a single Sn adatom at an A step (with a square microfacet) of Pt(111) | transition-state theory on PBEsol (remark: the same calculation in r2SCAN+rVV10 missed its lab check on barriers) | ledge-diffusion hop rate per path along the step bottom at 25 °C: 17000 s⁻¹ | ledge-diffusion hop rate per path along the step bottom at 100 °C: 770000 s⁻¹ | ledge-diffusion hop rate per path along the step bottom at 250 °C: 5.9e+07 s⁻¹ | ledge-diffusion hop rate per path along the step bottom at 400 °C: 6.5e+08 s⁻¹
single Ru adatom at an A step (with a square microfacet) of Hf(0001) | transition-state theory on PBEsol (remark: the same calculation in r2SCAN+rVV10 missed its lab check on barriers) | ledge-diffusion hop rate per path along the step bottom at 25 °C: 0.0057 s⁻¹ | ledge-diffusion hop rate per path along the step bottom at 100 °C: 5.4 s⁻¹ | ledge-diffusion hop rate per path along the step bottom at 250 °C: 13000 s⁻¹ | ledge-diffusion hop rate per path along the step bottom at 400 °C: 990000 s⁻¹
a single Ag adatom at an A step (with a square microfacet) of Ti(0001) | transition-state theory on r2SCAN+rVV10 with PBEsol's prefactor (remark: this method missed its lab check on barriers) | ledge-diffusion hop rate per path along the step bottom at 25 °C: 6e+08 s⁻¹ | ledge-diffusion hop rate per path along the step bottom at 100 °C: 3e+09 s⁻¹ | ledge-diffusion hop rate per path along the step bottom at 250 °C: 1.9e+10 s⁻¹ | ledge-diffusion hop rate per path along the step bottom at 400 °C: 5.4e+10 s⁻¹
single Ru adatom at an A step (with a square microfacet) of Au(111) | transition-state theory on r2SCAN+rVV10 (remark: this method missed its lab check on barriers; the adatom is metastable, as it's lower once it enters or rearranges the surface) | ledge-diffusion hop rate per path along the step bottom at 25 °C: 57 s⁻¹ | ledge-diffusion hop rate per path along the step bottom at 100 °C: 8700 s⁻¹ | ledge-diffusion hop rate per path along the step bottom at 250 °C: 2.7e+06 s⁻¹ | ledge-diffusion hop rate per path along the step bottom at 400 °C: 6.4e+07 s⁻¹